Ag3HfTe4 [P-43m] | r2SCAN+rVV10 | plasma frequency 2.18 eV | rms Fermi velocity 2.40 ×10⁵ m/s | resistivity times mean free path 26.4 ×10⁻¹⁶ Ω m²
PdAu6Zn5 [Cmmm] | r2SCAN | plasma frequency 7.12 eV | rms Fermi velocity 10.3 ×10⁵ m/s | resistivity times mean free path 10.4 ×10⁻¹⁶ Ω m² | lowest plasma frequency 6.91 eV | highest plasma frequency 7.44 eV | resistivity times mean free path along best axis 9.72 ×10⁻¹⁶ Ω m²
MgPd2Sn2 [Pmmn] | r2SCAN | plasma frequency 5.41 eV | rms Fermi velocity 8.78 ×10⁵ m/s | resistivity times mean free path 15.4 ×10⁻¹⁶ Ω m² | lowest plasma frequency 3.79 eV | highest plasma frequency 6.15 eV | resistivity times mean free path along best axis 12.2 ×10⁻¹⁶ Ω m²
Hf6CoSn2 [P-62m] | r2SCAN | plasma frequency 4.09 eV | rms Fermi velocity 4.56 ×10⁵ m/s | resistivity times mean free path 13.9 ×10⁻¹⁶ Ω m² | lowest plasma frequency 1.87 eV | highest plasma frequency 6.57 eV | resistivity times mean free path along best axis 5.51 ×10⁻¹⁶ Ω m²
Mn4Ir2GaSi [P-4m2] | r2SCAN | plasma frequency 3.04 eV | rms Fermi velocity 4.79 ×10⁵ m/s | resistivity times mean free path 26.1 ×10⁻¹⁶ Ω m² | lowest plasma frequency 2.80 eV | highest plasma frequency 3.16 eV | resistivity times mean free path along best axis 24.7 ×10⁻¹⁶ Ω m²
Sr8Sn2Ge [C2/m] | r2SCAN | plasma frequency 1.39 eV | rms Fermi velocity 2.97 ×10⁵ m/s | resistivity times mean free path 82.5 ×10⁻¹⁶ Ω m² | lowest plasma frequency 1.26 eV | highest plasma frequency 1.55 eV | resistivity times mean free path along best axis 66.8 ×10⁻¹⁶ Ω m²
Y(CO3)2 [I-42d] | r2SCAN | plasma frequency 0.51 eV | rms Fermi velocity 0.44 ×10⁵ m/s | resistivity times mean free path 92.3 ×10⁻¹⁶ Ω m² | lowest plasma frequency 0.39 eV | highest plasma frequency 0.70 eV | resistivity times mean free path along best axis 53.8 ×10⁻¹⁶ Ω m²
CrRu6Ga5 [Immm] | r2SCAN | plasma frequency 4.33 eV | rms Fermi velocity 3.67 ×10⁵ m/s | resistivity times mean free path 11.0 ×10⁻¹⁶ Ω m² | lowest plasma frequency 3.69 eV | highest plasma frequency 4.80 eV | resistivity times mean free path along best axis 9.45 ×10⁻¹⁶ Ω m²
Mg2Pt5GaB2 [P4/mbm] | r2SCAN | plasma frequency 4.73 eV | rms Fermi velocity 6.12 ×10⁵ m/s | resistivity times mean free path 15.1 ×10⁻¹⁶ Ω m² | lowest plasma frequency 3.38 eV | highest plasma frequency 6.66 eV | resistivity times mean free path along best axis 8.48 ×10⁻¹⁶ Ω m²
ZrCo3Ga2 [P-3m1] | r2SCAN | plasma frequency 2.89 eV | rms Fermi velocity 3.92 ×10⁵ m/s | resistivity times mean free path 24.2 ×10⁻¹⁶ Ω m² | lowest plasma frequency 2.33 eV | highest plasma frequency 3.13 eV | resistivity times mean free path along best axis 20.7 ×10⁻¹⁶ Ω m²
Ca3Zn4Al7 [C2/m] | r2SCAN | plasma frequency 4.40 eV | rms Fermi velocity 6.60 ×10⁵ m/s | resistivity times mean free path 17.8 ×10⁻¹⁶ Ω m² | lowest plasma frequency 3.75 eV | highest plasma frequency 5.11 eV | resistivity times mean free path along best axis 13.8 ×10⁻¹⁶ Ω m²
Y4BiSb2Se [P2/m] | r2SCAN+rVV10 | plasma frequency 3.54 eV | rms Fermi velocity 7.44 ×10⁵ m/s | resistivity times mean free path 29.3 ×10⁻¹⁶ Ω m² | lowest plasma frequency 3.52 eV | highest plasma frequency 3.55 eV | resistivity times mean free path along best axis 28.8 ×10⁻¹⁶ Ω m²